First-principles data

| formula | symmetry | functional | CIE 1976 lightness | CIE a* | b* | CIE 1976 a,b chroma |
|---|---|---|---|---|---|---|
| Ba3Ag2In3 | C2/m, monoclinic | DFT-r2SCAN | 80 | -2 | 10 | 10 |
| LaMg3 | P63/mmc | DFT-r2SCAN | 85 | -2 | 7 | 8 |
| ZrNb2Sn | Cmcm, orthorhombic | DFT-r2SCAN | 79 | 0.00 | 2 | 2 |
| Y5PtGa2 | Pbam | DFT-r2SCAN | 78 | 0.00 | 7 | 7 |
| ScMg2Ag | I4/mmm, tetragonal | DFT-r2SCAN | 81 | 2 | 6 | 6 |
| TiNbMnFe | P4mm, tetragonal | DFT-r2SCAN | 82 | -1 | 1 | 1 |
| Sc2Rh5InGe2 | P4/mbm, tetragonal | DFT-r2SCAN | 78 | 2 | 6 | 7 |
| NiCu3 | I4/mmm | DFT-r2SCAN | 84 | -1 | 4 | 4 |
| SrCu2SbAs | P4/nmm, tetragonal | DFT-r2SCAN | 62 | 3 | -11 | 12 |
| Ti3MoC4 | I4/mmm, tetragonal | DFT-r2SCAN | 71 | 1 | -6 | 6 |
| NiAs-type cobalt monoantimonide | P63/mmc, hexagonal | DFT-r2SCAN | 74 | 6 | 7 | 9 |
| LaMgMnGe2 | I-4m2, tetragonal | DFT-r2SCAN | 75 | 0.00 | 2 | 2 |
| Mg6RhAg5 | Immm | DFT-r2SCAN | 84 | 5 | -6 | 7 |
| MgZrAs | P4/nmm, tetragonal | DFT-r2SCAN | 71 | 1 | -5 | 5 |
| nickel germanide | P6/mmm, hexagonal | DFT-r2SCAN | 79 | 1 | 14 | 14 |
| BaNi5Ga3 | Cmcm | DFT-r2SCAN | 81 | 1 | 7 | 8 |
| RhPd2In4 | I4/mmm, tetragonal | DFT-r2SCAN | 72 | 0.00 | -3 | 3 |
| Sr2CuAu3Zn4 | P-4m2, tetragonal | DFT-r2SCAN | 87 | 0.00 | 1 | 1 |
| LaPt3Al2 | P6/mmm | DFT-r2SCAN | 78 | 2 | 2 | 3 |
| CaCu2Al2 | P4/nmm, tetragonal | DFT-r2SCAN | 87 | 3 | 7 | 7 |
| LaPt2B | P6222 | DFT-r2SCAN | 74 | -2 | 4 | 4 |
| Mg5CuAu4 | P4/mmm, tetragonal | DFT-r2SCAN | 95 | -1 | 0.00 | 1 |
| ZrPdSi | P21/m, monoclinic | DFT-r2SCAN | 78 | 0.00 | 3 | 3 |
| Ca2Cu4GeSb3 | P-4m2, tetragonal | DFT-r2SCAN | 69 | 2 | -6 | 6 |
| YCuGe2 | P21/m | DFT-r2SCAN | 80 | 0.00 | 1 | 1 |
| BaPd4Ga6 | P-6m2, hexagonal | DFT-r2SCAN | 86 | -1 | 12 | 12 |
| Ba2CuZn | Amm2, orthorhombic | DFT-r2SCAN | 82 | 1 | 12 | 12 |
| Ce3Ni6Si2 | Im-3m, cubic | DFT-r2SCAN | 80 | 3 | 1 | 3 |
| Sb4Se3 | R-3m, rhombohedral | r2SCAN+rVV10 | 83 | -3 | 1 | 3 |
| Nb4BC2 | Cmcm | DFT-r2SCAN | 78 | 2 | 6 | 6 |
| Y2MgGeC | P4/mmm, tetragonal | DFT-r2SCAN | 74 | -2 | 4 | 5 |
| ScMnNiP2 | I-4m2, tetragonal | DFT-r2SCAN | 77 | 3 | 7 | 7 |